compound & space group & functional & result \\
\hline
GaBa2O3F & P4/nmm & DFT (r2SCAN) & bulk modulus B 95 GPa \\
KNH4O & C2/m & r2SCAN+rVV10 shifted to the HSE06 gap & refractive index n for 589 nm light polarised almost normal to the a–b plane 1.52; b-axis refractive index at 589 nm 1.52; refractive index at 589 nm for light polarized at 9° to a 1.53 \\
Pd4NiCo & Cmmm & DFT (r2SCAN) & net magnetization 0.7 Bohr magnetons per atom \\
Co2Dy5B6 & R-3m & DFT (r2SCAN) & bulk modulus B 106 GPa \\
CoCu2SiS4 & Pmn2_1 & DFT (r2SCAN) & Co quadrupolar coupling constant CQ (absolute value) 26.6 MHz; highest NQR transition frequency for Co 5.64 MHz; zz component of the Si electric-field-gradient tensor in its principal axis system 0.34 ×10²¹ V/m²; EFG asymmetry parameter η at the Si site 0.23 \\
Ag5Sr6 & Immm & DFT (r2SCAN) & bare plasma frequency ωpl 3.43 eV; rms band velocity at the Fermi level 4.22 ×10⁵ m/s; ρ·λ 19.1 ×10⁻¹⁶ Ω m²; minimum plasma frequency 2.93 eV; largest principal plasma frequency 3.93 eV; resistivity–mean free path product along the best axis 16.0 ×10⁻¹⁶ Ω m² \\
Hf2MnTl3Se6 & C2/m & r2SCAN+rVV10 & average partial charge on thallium by Bader partitioning 0.45 e; average partial charge on manganese by Bader partitioning 1.18 e; average partial charge on hafnium by Bader partitioning 2.08 e; average partial charge on selenium by Bader partitioning -1.11 e \\
LaMg3Cu & P21/m & DFT (r2SCAN) & Im ε_inter at ħω = 3 eV 8.0; Im ε_inter at ħω = 5 eV 3.5 \\
Cu4PdNi & P4/mmm & DFT (r2SCAN) & Im ε_inter at ħω = 0.5 eV 40; Im ε_inter at ħω = 0.75 eV 39; Im ε_inter at ħω = 1 eV 33; Im ε_inter at ħω = 1.25 eV 30; Im ε_inter at ħω = 1.5 eV 26; Im ε_inter at ħω = 2 eV 18 \\
AcHCl2 & P2_1/m & hybrid DFT (HSE06) & calculated band gap 5.3 eV \\
Al6PtDy2Si4 & R-3m & DFT (r2SCAN) & ratio of absorption cross-section to particle volume for a small sphere suspended in water at wavelengths of 400 to 700 nm 13 μm²/μm³; ratio of absorption cross-section to particle volume for a small sphere suspended in water at wavelengths of 700 to 1350 nm 5.6 μm²/μm³ \\
V3FeZn2O8 & R-3m & hybrid DFT (HSE06) & calculated direct band gap 2.34 eV \\
TaRb2Br4Cl2 & C2/m & r2SCAN+rVV10 & average atomic basin volume of rubidium from Bader analysis 28.1 Å^3; average atomic basin volume of tantalum from Bader analysis 13.1 Å^3; average atomic basin volume of bromine from Bader analysis 36.0 Å^3; average atomic basin volume of chlorine from Bader analysis 30.0 Å^3 \\
SrGe2F6 & C2/c & DFT (r2SCAN) & elastic constant C11 38.6 GPa; elastic constant C12 26.9 GPa; elastic constant C13 6.1 GPa; elastic constant C22 36.7 GPa; elastic constant C23 6.4 GPa; elastic constant C33 22.0 GPa \\
Pt2SrS4 & P2_1/m & DFT (r2SCAN) & average atomic basin volume of strontium from Bader analysis 19.8 Å^3; average atomic basin volume of platinum from Bader analysis 21.2 Å^3; average atomic basin volume of sulfur from Bader analysis 22.2 Å^3 \\
Ni4Y2GeP3 & P4mm & DFT (r2SCAN) & formation energy from the elements -1.0 eV per atom \\
LiAg & I41/amd & DFT (r2SCAN) & energy width ΔE of the hyperbolic window 0.00 eV; mean imaginary part of the interband dielectric function from 800 to 2500 nm 30 \\
MnIrAl2 & I4/mmm & DFT (r2SCAN) & density of states at the Fermi energy 0.32 per eV per atom \\
Zr3Al5 & Cmcm & DFT (r2SCAN) & R(450 nm) 50 %; R(550 nm) 48 %; R(633 nm) 48 %; R(650 nm) 49 % \\
Np2Na2O7 & C2/m & r2SCAN+U & net magnetization 0.0 Bohr magnetons per atom \\
InGa3N4 & P3m1 & DFT (r2SCAN) & mh (∥ ab) 1.1 m0; mh* along c 31 m0 \\
Ir3Y2Ge & R-3m & DFT (r2SCAN) & zz component of the Y electric-field-gradient tensor in its principal axis system 1.17 ×10²¹ V/m²; EFG asymmetry parameter η at the Y site 0.00; zz component of the Ge electric-field-gradient tensor in its principal axis system -4.25 ×10²¹ V/m²; EFG asymmetry parameter η at the Ge site 0.00; Ge quadrupolar coupling constant CQ (absolute value) 20.1 MHz; highest NQR transition frequency for Ge 3.36 MHz \\
NaUVO5 & C2/c & r2SCAN+U shifted to the HSE06 gap & calculated absorption onset relative to the band gap 0.19 eV; direct absorption onset at α = 10 μm⁻¹ 2.32 eV; direct optical absorption coefficient α at λ = 589 nm 0.00 per μm; ideal solar cell efficiency η (thickness L = 0.5 μm, direct absorption) 15.6 % \\
Au2Y3Si4 & C2/m & DFT (r2SCAN) & average atomic basin volume of yttrium from Bader analysis 15.5 Å^3; average atomic basin volume of gold from Bader analysis 27.4 Å^3; average atomic basin volume of silicon from Bader analysis 20.0 Å^3 \\